Calculated properties

compound	case	theory	remark	result
α-cristobalite SiO2(101) slab bearing 4.9 single silanols (≡Si-OH) per square nanometer of surface	band of the bend of OH bonded to Hf and Si (one mode per cell) at the reacting site after the step O-HfCl3* + H2Se → O-HfCl2(SeH)* + HCl (earlier: HfCl4 binds at O-H and loses Cl as HCl), cell covering 1.6 square nanometres	rev-vdW-DF2	such values missed their lab check in r2SCAN+rVV10; the product may have lower forms	harmonic vibrational wavenumber ν̃ 1102 cm-1
magnesium oxide	V_O-N_O, charge 0, spin 1/2, about C2v symmetry, nucleus: O with 6 Mg at 2.08 to 2.14 Å, 2.08 Å from the atom with the most spin, mean of 2 alike	HSE06	-	¹⁷O hyperfine coupling (A_xx + A_yy + A_zz)/3 -14.6 MHz; anisotropic ¹⁷O hyperfine coupling constant b (A∥ = a + 2b) -2.79 MHz; nuclear quadrupole coupling constant of ¹⁷O -0.56 MHz; electric field gradient asymmetry parameter 0.72; spin density integrated over the atom's Voronoi cell 0.018 electrons; s-orbital spin population in the atom's PAW sphere 0.002 electrons
cleavage of AlCl3* into AlCl2* and Cl* on the (111) face of Al/Sc-terminated Al3Sc predosed with 2.5 acac per square nanometre	2.03 nm² cell, acac: acetylacetonate	rev-vdW-DF2	the barrier may be too high, as the path starts above the reactants' lowest state	Al-Cl bond length in the transition state (breaking bond) 2.88 Å; magnitude of the TS imaginary frequency with the slab atoms held fixed 31 cm-1; Q_ads^TS (Bader, net) -1.41 e; ZPE(TS) − ZPE(reactant state) -0.01 eV
B_Ti in a-TiB2	sample mean, one value per site	r2SCAN	not checked against measurements; a learned potential made the glass; some hops don't start from their lowest state; some hops end in hardly any well; sites were chosen for an easy hop of the host's atom	vacancy-mediated migration barrier into an adjacent Ti vacancy 0.79 eV